Li2RuSnO6(100) (space group Pnn2, No. 34) (d_slab = 7.4 Å) was studied in vdW-DF, where its calculated band gap E$_g$ equals 0.0 eV.

Within rVV10, BiAs3S6 (space group P21/m) is found to have a hole effective mass (harmonic mean over directions) of 0.890 m_e.

A neutral Mg-on-Ir antisite in MgIrPtZn (space group F-43m) (32-atom cell) was studied in DFT-PBEsol, where its mean density of states in a window of roughly ±0.4 eV centred on E$_F$ equals 0.237 states/eV per atom.

Within DFT-r2SCAN, a neutral Te vacancy (site 1 of 4) in Th7Te12 (space group P-6) (38-atom cell, Te-rich) is found to have a formation energy of 2.9 eV.

A neutral copper antisite on the yttrium site in Y$_2$Ni$_2$Cu$_3$ (space group C2/m, #12) (28-atom cell) was studied in HSE03, where its mean density of states in a window of roughly ±0.4 eV centred on E$_F$ equals 0.417 states/eV per atom.

Within DFT (LDA), TiNi$_5$ (space group F$\bar{4}$3m, #216) is found to have an E$_{form}$ of -0.3 eV atom⁻¹.

A (001) slab of SnO$_2$ (space group Fd$\bar{3}$m, #227) (11.2 Å film) was studied in DFT-r2SCAN, where its avg. NN distance r$_{NN}$ equals 2.076 Å, its height difference between the highest and lowest nuclei in the film equals 9.370 Å and its shortest interatomic contact equals 2.013 Å.

A (100) slab of Cu$_8$Sn (space group I4/mmm, #139) (7.8 Å film) was studied in DFT-PBEsol, where its calculated band gap E$_g$ equals 0.0 eV.